Simulation summary

Ir<sub>3</sub>Y<sub>3</sub>Si in C2/m / r2SCAN / minimum anti-site pair energy: 1.43 eV
Pd<sub>6</sub>Ni<sub>10</sub>B in Im-3m / r2SCAN / E<sub>form</sub>: 0.0 eV atom⁻¹
(013) CuPt<sub>2</sub> surface in Pnma / r²SCAN+rVV10 / WF: 5.5 eV
LiSi<sub>8</sub>As<sub>3</sub> in P2<sub>1</sub>/m / r2SCAN / bulk modulus B<sub>0</sub>: 51 GPa
(001) Ti<sub>5</sub>Si<sub>5</sub>Se<sub>4</sub>S surface in P4/n / r2SCAN / WF: 5.1 eV
monoclinic barium disilicate / r2SCAN / net spin moment: 0.0 μ_B/atom
CsSr<sub>7</sub>Cu<sub>4</sub>As<sub>7</sub>O<sub>32</sub>S in Pm / r²SCAN+U / net spin moment: 0.0 μ_B/atom
MgCaBaTe<sub>3</sub> in Cmcm / r²SCAN+rVV10 / hydrogenic donor ionization energy E<sub>D</sub>: 55.2 meV / effective donor Bohr radius a<sub>D</sub>: 11.3 Å / total (electronic + ionic) dielectric constant ε<sub>0</sub> for screening of a point charge: 11.9
GaMo<sub>3</sub>Si<sub>5</sub> in C2 / r2SCAN / theoretical density: 6.76 g/cm3 / E<sub>hull</sub> (compound itself excluded from the hull): 19 meV atom⁻¹ / cohesive energy per atom: 5.19 eV atom⁻¹ / D(E<sub>F</sub>): 0.28 per eV per atom
TaMg<sub>2</sub>La<sub>2</sub>Sr<sub>2</sub>SbO<sub>12</sub> in P2<sub>1</sub> / a fit to the RPA's screening (on r²SCAN's bands) / screening parameter μ: 1.42 Å⁻¹
Sr<sub>2</sub>Si<sub>5</sub>N<sub>8</sub> in Pmn2<sub>1</sub> / HSE06 / calculated direct band gap: 4.52 eV; vs experimental value: optical gap 4.4 eV (approximate, reflection spectrum)
ramsdellite TiO2 in Pnma, (110) surface, on: cation / r²SCAN+U / adsorption energy of NH<sub>3</sub> at a cation site: -1.58 eV
(10-1) Sc<sub>6</sub>GeTe<sub>5</sub> surface in C2/m / r2SCAN / WF: 3.4 eV
zinc dichloride in P-3m1 / HSE06+D3 / calculated electronic band gap: 5.8 eV
Ca3Al2Hf2SiO12 in I41/acd / HSE06 / calculated direct band gap: 6.34 eV
Cd<sub>8</sub>Hg<sub>22</sub>GdLiS<sub>32</sub> in P-42m / r²SCAN+rVV10 / E<sub>hull</sub> (compound itself excluded from the hull): 52 meV atom⁻¹
TiP-type HfAs in P6<sub>3</sub>/mmc / r2SCAN / calculated electronic band gap: 0.0 eV
Ge23RuN32 in P-43m / r²SCANh / mean atomic volume: 10 Å^3/atom
Cu<sub>7</sub>Se<sub>4</sub> in P-43m / r2SCAN / shear elastic modulus: 15 GPa / Young modulus: 43 GPa
ZnGaPS in R3m / HSE06 / calculated direct band gap: 2.90 eV / calculated electronic band gap E<sub>g</sub> with SOC included: 2.75 eV
Ru<sub>4</sub>Sc<sub>5</sub>Ba in P4/nmm / PBEsol / E<sub>form</sub>: -0.4 eV atom⁻¹
Zr<sub>5</sub>CN<sub>4</sub> in Cmcm, dilute Cu solute / r2SCAN / ΔH<sub>sol</sub>(Cu): 1.95 eV / Cu solution enthalpy at saturation: 2.06 eV / Cu impurity relaxation volume Ω<sub>rel</sub>: 8.9 Å^3 / enthalpy of solution at saturation relative to that from the pure element: 0.11 eV
AgCrO4 in Pnma / r²SCAN+U / mean atomic volume: 14 Å^3/atom
Be4Al6O12S in I-43m / r2SCAN / bulk modulus B<sub>0</sub>: 128 GPa